Computed values

the pre-reaction complex of the gas-phase ligand exchange WH(O)F3 + BH3 → WH2(O)F2 + BH2F (in the singlet electronic state) was studied in ωB97M-V//ωB97X-D3(BJ) (remark: not checked against measurements), where its ΔH(298 K) relative to separated reactants equals -88.9 kJ mol⁻¹.
Within r2SCAN-D4//ωB97X-D3(BJ) (ωB97X-V for some structures), an intermediate of the gas-phase insertion Ru(CH3)Cp(CO)2 + SiF2 → Ru(SiF2CH3)Cp(CO)2 (singlet, with both the reactant and the product bonds) (remark: not checked against measurements) is found to have a ΔH(298 K) relative to separated reactants of 1.8 kJ mol⁻¹.
an intermediate in the gas-phase exchange of ligands between ReF6 and TiCl4 to give ReClF5 and TiCl3F (doublet, with both the old and the new bonds) was studied in r2SCAN-D4//ωB97X-D3(BJ) (remark: not checked against measurements; strong spin-orbit coupling is left out), where its ΔH(298 K) relative to separated reactants equals 38.8 kJ mol⁻¹.
Within ωB97M-V//ωB97X-D3(BJ), the reactant complex of the gas-phase insertion Ti(N(CH3)2)2Cl2 + SiF2 → Ti(N(CH3)2)2(SiClF2)Cl (in the singlet electronic state) (remark: not checked against measurements) is found to have a ΔH(298 K) relative to separated reactants of -31.7 kJ mol⁻¹.
Within ωB97M-V//ωB97X-D3(BJ), the pre-reaction complex of the gas-phase ligand exchange TaF5 + In(CH3)3 → Ta(CH3)F4 + In(CH3)2F (in the singlet electronic state) (remark: not checked against measurements) is found to have a ΔH(298 K) relative to separated reactants of -13.7 kJ mol⁻¹.
Within PBE0-D3(BJ)//ωB97X-D3(BJ), the reactant complex of the gas-phase ligand exchange Ni(acac)2 + Al(CH3)2Cl → Ni(acac)Cl + Al(acac)(CH3)2 (triplet; acac: acetylacetonate) (remark: not checked against measurements; a ground state's spin is unsure) is found to have a ΔH(298 K) relative to separated reactants of -123.6 kJ mol⁻¹.
Within PW6B95-D3(BJ)//ωB97X-D3(BJ), the reactant complex of the gas-phase abstraction Ir(MeCp)(chd) + F → Ir(cyclo[C(CH2)CHCHCHCH])(chd) + HF (doublet; chd: 1,3-cyclohexadiene) (remark: not checked against measurements) is found to have a ΔH(298 K) relative to separated reactants of -190.6 kJ mol⁻¹.
Within ωB97M-V//ωB97X-D3(BJ), the product complex of the gas-phase reaction Ru(cyclo[CHCHCHCHN])(EtCp) + Si(O)(OSiH3)3 → Ru(cyclo[C(CHCH3)CHCHCHCH])(cyclo[CHCHCHCHN]) + Si(OH)(OSiH3)3 (doublet; second reactant: a molecular model of a non-bridging oxygen, which is an Si-O radical; surface modeled: silica) (remark: not checked against measurements) is found to have a ΔH(298 K) relative to separated reactants of -188.6 kJ mol⁻¹.
the product-side complex on the gas-phase ligand-exchange pathway from TaCl5 + GeH4 to TaHCl4 + GeH3Cl (in the singlet electronic state) was studied in ωB97M-V//ωB97X-D3(BJ) (remark: not checked against measurements), where its ΔH(298 K) relative to separated reactants equals 27.4 kJ mol⁻¹.
Within r2SCAN-D4//ωB97X-D3(BJ), the reactant complex of the gas-phase ligand exchange Ni(EtCp)2 + AlCl3 → Ni(EtCp)Cl + Al(EtCp)Cl2 (2S+1 = 3) (remark: not checked against measurements) is found to have a ΔH(298 K) relative to separated reactants of -90.8 kJ mol⁻¹.
the reactant complex of the gas-phase oxidative addition TaHCp2 + N2H4 → TaH(NH2)2Cp2 (2S+1 = 3) was studied in PBE0-D3(BJ)//ωB97X-D3(BJ) (remark: not checked against measurements; strong spin-orbit coupling is left out), where its ΔH(298 K) relative to separated reactants equals -19.3 kJ mol⁻¹.
Within ωB97M-V//ωB97X-D3(BJ), the encounter complex in the gas-phase protolytic reaction of Mo(NH2)Cl3 with NH3 yielding Mo(NH2)2Cl2 and HCl (2S+1 = 3) (remark: not checked against measurements) is found to have a ΔH(298 K) relative to separated reactants of -121.4 kJ mol⁻¹.
the prereaction complex for gas-phase formation of RhH(SH)Cl(CO) from RhCl(CO) and H2S by oxidative addition (OA) (2S+1 = 3) was studied in PBE0-D3(BJ)//ωB97X-D3(BJ) (remark: not checked against measurements), where its ΔH(298 K) relative to separated reactants equals -67.7 kJ mol⁻¹.
an intermediate in the gas-phase exchange of ligands between WHBr4 and BH3 to give WH2Br3 and BH2Br (doublet, with both the old and the new bonds) was studied in PBE0-D3(BJ)//ωB97X-D3(BJ) (remark: not checked against measurements; strong spin-orbit coupling is left out), where its ΔH(298 K) relative to separated reactants equals -94.0 kJ mol⁻¹.
Within r2SCAN-D4//ωB97X-D3(BJ), the reactant complex of the gas-phase ligand exchange RhCl3 + Si(CH3)3(N(CH3)2) → Rh(N(CH3)2)Cl2 + SiCl(CH3)3 (in the singlet electronic state) (remark: not checked against measurements; a ground state's spin is unsure) is found to have a ΔH(298 K) relative to separated reactants of -177.2 kJ mol⁻¹.
Within ωB97M-V//ωB97X-D3(BJ), the encounter complex in the gas-phase protolytic reaction of Pt(OH)F5 with H2O yielding Pt(OH)2F4 and HF (2S+1 = 3) (remark: not checked against measurements; strong spin-orbit coupling is left out) is found to have a ΔH(298 K) relative to separated reactants of -64.4 kJ mol⁻¹.